DFT results

Task: estimate the optB88-vdW//rev-vdW-DF2 result for the transfer of one hydrogen atom from Si$_{2}$H$_{6}$* to the surface, leaving SiH$_{3}$SiH$_{2}$*, on NiSi(111) (Ni/Si-terminated, 1.7 preadsorbed CH$_{2}$CHCH$_{2}$/nm²) (A = 1.16 nm²) (remark: the same calculation in rev-vdW-DF2 missed its lab check on clean surfaces' barriers).
Answer: E$_{a}$ of the reverse step, with the products adsorbed apart as the reference 1.34 eV and saddle-point energy with respect to the gaseous reactant -0.33 eV

Task: estimate the rev-vdW-DF2 result for an ordered monolayer of the thiol C8H18S (R-SH → RS* + ½ H2, R = octyl) on adsorbate-free Al(111) surface (areal density 4.84 nm⁻², 1-molecule supercell) (remark: this kind of calculation missed its lab check).
Answer: monolayer thickness (top atom of the uncoated surface to top atom of the molecules, excluding H) 10.8 angstrom

Q: What does r2SCAN on HSE06 geometries give for the vacancy-Ga pair (VAl–GaAl) in α-aluminium oxide (charge -2, spin 1/2, about C1 symmetry, nucleus: O with 3 Al at 1.77 to 1.85 Å, 2.71 Å from the atom with the most spin) (remark: in a test radical the isotropic part was over 25% off the all-electron value)?
A: The ¹⁷O Fermi contact term is -5.80 MHz and the anisotropic ¹⁷O hyperfine coupling constant b (A∥ = a + 2b) is -5.93 MHz.

Q: What does PBE0-D3(BJ)/SMD//B3LYP-D4 with no outer waters give for the aqueous conversion of [Ce(C6H15NO3)(H2O)5]³⁺ (capped square antiprismatic, doublet, ligand bound by 3 alcohol OH and 1 amine N, protonated at coordinated alcohol O ×3) to [Ce(C6H15NO3)(H2O)4]³⁺ (dodecahedral, doublet, ligand bound by 3 alcohol OH and 1 amine N, protonated at coordinated alcohol O ×3) (balanced by liquid water; ligand, in any protonation state: triethanolamine) (remark: not checked against measurements)?
A: The standard ΔG at 25 °C is -5.0 kJ/mol.

Task: estimate the DFT-HSE06 result for the Mg-C pair (MgSi–CSi) in 4H-carborundum (No. 186) (4H polytype, charge +1, spin 3/2, on the hexagonal site of Si and the quasi-cubic site of Si, about Cs symmetry, nucleus: C with 3 Si at 1.86 Å and 1 Mg at 2.24 Å, 5.23 Å from the atom with the most spin).
Answer: isotropic ¹³C hyperfine coupling constant 17.5 MHz, anisotropic ¹³C HFC A$_{aniso}$ (A∥ = A$_{iso}$ + 2A_aniso) 12.8 MHz, Voronoi spin population of the atom 0.418 electrons, PAW-sphere s spin population of the atom 0.015 electrons and p contribution to the site's PAW-sphere spin magnetisation 0.222 electrons

Q: What does PBEsol on r2SCAN geometries give for the recoil ejection of Si from the surface of amorphous SiO2 with 1.4 free OH per nm² (kick along the outward normal to the Si atom, which has 4 Si-O bonds to the surface and lies 1.27 Å below the highest atom, 1.45 nm² cell at 0 K) (remark: not checked against measurements; a learned potential made the glass)?
A: The unrelaxed binding energy of Si (cost of removal as a neutral atom, all atoms fixed) is 19.78 eV.

Task: estimate the r2SCAN+rVV10 result for zinc blende GaN co-doped with 12.5% Ca and 12.5% Sn on the cation sites (fully relaxed, single Ga$_{36}$Ca$_{6}$Sn$_{6}$N$_{48}$ SQS) (remark: not checked against measurements).
Answer: energy difference from the wurtzite phase, E − E$_{wurtzite}$ 16.2 meV per formula unit

Task: estimate the r2SCAN+rVV10 result for a C atom (bonded to 3 H and N; 5.7 Å above the adsorbate-free surface's top heavy atom; one of 5 alike) of intact adsorbed HfCp(NMe2)3 on surface-fluorinated ($\bar{1}$11)-oriented monoclinic HfO$_{2}$ (fluorine areal density 18.3 nm⁻²) (θ = 0.76 nm⁻²) (remark: the surface is metastable, as it has a lower form; a bond of the surface opens).
Answer: shortest C–H bond length 1.09 angstrom, length of the longest carbon–hydrogen bond 1.10 angstrom and C-N bond distance 1.45 angstrom

Task: estimate the r2SCAN+rVV10 result for a short-circuited TaC(111)/Hf$_{0.5}$Zr$_{0.5}$O$_{2}$(001)/TaC(111) capacitor with a polar Pca2_1 film and Ta-terminated electrodes (8 cation planes thick, ordered alloy, rock-salt TaC strained to fit the film, abrupt single-domain model, polarization counted from cubic fluorite, polarized from bottom to top, with one O moved from the film's outermost layer into the electrode at the bottom interface, one per 79 Å², neutral cell) (remark: not checked against measurements).
Answer: minimum vacancy–zirconium separation after structural relaxation 2.69 angstrom, minimum vacancy–tantalum separation after structural relaxation 1.99 angstrom, minimum vacancy–oxygen separation after structural relaxation 2.37 angstrom, minimum vacancy–hafnium separation after structural relaxation 2.15 angstrom, minimum vacancy–carbon separation after structural relaxation 2.61 angstrom and post-relaxation distance between the moved O and the closest Ta 2.04 angstrom

Q: What does DD-PBE0 give for interstitial H in amorphous In-Sn-Zn oxide (In:Sn:Zn = 3:1:2) (145-atom sample no. 2, Fermi level at the conduction band minimum, against ½H2) (remark: a learned potential made the glass; not checked against measurements; includes a lasting rearrangement of the glass)?
A: The formation energy E$_{f}$ at the most favorable site for OH with two neighboring trapped electrons at charge -1 is -0.17 eV.

Q: What does DFT-HSE06 give for the Sr-Cl pair (SrZr–ClO) in monoclinic zirconium oxide (charge -2, spin 1/2, on the O site with 3 Zr at a mean 2.09 Å, about C1 symmetry, nucleus: Zr with 7 O at 2.05 to 2.27 Å, 5.57 Å from the atom with the most spin) (remark: hardly checked against measurements for such a metal; much of the isotropic part may be the PAW potential's error; the isotropic part is numerically unsure by about 3 MHz; the orbital term is left out, and may be large; the isotropic part lacks core polarization)?
A: The ⁹¹Zr principal hyperfine coupling constant of smallest magnitude is -4.74 MHz, the ⁹¹Zr hyperfine interaction tensor eigenvalue of second-largest magnitude is -5.48 MHz and the ⁹¹Zr hyperfine interaction tensor eigenvalue of greatest magnitude is -5.82 MHz.

Task: estimate the harmonic transition-state theory on r2SCAN+rVV10//rev-vdW-DF2 result for the elementary step Al(CH$_{3}$CH(CH$_{2}$)CH$_{3}$)2(CH$_{2}$CHCH$_{2}$)* → Al(CH$_{3}$CH(CH$_{2}$)CH$_{3}$)2* + CH$_{2}$CHCH$_{2}$* on the Al-terminated NiAl(100) surface (remark: the same calculation in rev-vdW-DF2 missed its lab check on barriers).
Answer: log10 of the forward rate constant in s⁻¹ at 200 °C 9.0, log10 of the forward rate constant in s⁻¹ at 300 °C 9.7, log10 of the forward rate constant in s⁻¹ at 400 °C 10.2, lg(k$_{rev}$/s⁻¹) at 300 °C, site-normalised, unit coverages 5.5 and log10 of the reactive sticking coefficient at 300 °C 0.0

Task: estimate the DFT-r2SCAN result for oxygen vacancy near the a-La$_{2}$O$_{3}$/a-HfO$_{2}$ interface (3.2 Å deep in the a-HfO$_{2}$ layer measured from interface 2, bonded to 3 Hf) (remark: one site in one model; the glass itself may hold the carrier; not converged with the cell's size; a lower structure may be missing; the same calculation in HSE06 missed its lab check).
Answer: defect level (+2/0) above E$_{V}$ of a-La$_{2}$O$_{3}$ 2.74 eV

Task: estimate the DFT-r2SCAN result for an O atom (bonded to 2 In and 1 Ga; 3.49 Å from the defect) at an O vacancy with one H 3.5 Å away (charge -1; as H on metal; the missing O was bonded to 3 In and 1 Ga; the metals nearest to the vacant site are In at 1.6 Å, In at 1.8 Å, In at 2.2 Å, Zn at 3.5 Å and Ga at 3.6 Å) in non-crystalline InGaZnO$_{4}$ (remark: such values missed their lab check; a learned potential made the glass; metals trap two of the electrons, and in HSE06 such forms are almost never as stable as charge +1).
Answer: ¹⁷O QCC (C_Q) 5.13 MHz and quadrupole asymmetry parameter η 0.45

Q: What does DFT-r2SCAN give for a Zn atom (bonded to 4 O and 1 H; to 3 O without the defect; 2.07 Å from the defect) at an O vacancy holding one H (charge +1; as H on metal; the missing O was bonded to 2 Ga and 1 Zn; nearest metals Ga at 2.1 Å, Zn at 2.4 Å, Ga at 2.5 Å, Ga at 2.6 Å and Zn at 3.2 Å) in amorphous oxide of Ga and Zn in the atomic ratio 2:1 (remark: not checked against measurements; a learned potential made the glass; without the cell's charged background, about 0.2 eV higher per unit of positive charge; with the core hole its sign may differ)?
A: The initial-state ΔBE(Zn 1s) vs. the Zn mean in the defect-free film is 0.67 eV and the change in the atom's initial-state Zn 1s binding energy on introducing the defect is 0.00 eV.

Q: What does rev-vdW-DF2 give for subsurface interstitial F under the Si-terminated tetragonal WSi2(112) surface (the most weakly bound atom of an adsorbed layer of 4.8 F atoms/nm² (4 per cell), with the others left on the surface, most stable site 2.15 to 4.3 Å deep) (remark: metastable, as a structure with a displaced host atom lies lower)?
A: The F vibrational frequency (lowest of three modes, frozen lattice) is 333 1/cm, the second lowest of the three F normal-mode frequencies in a rigid host is 362 1/cm and the highest of three vibrational eigenfrequencies with only the F atom free to move is 392 1/cm.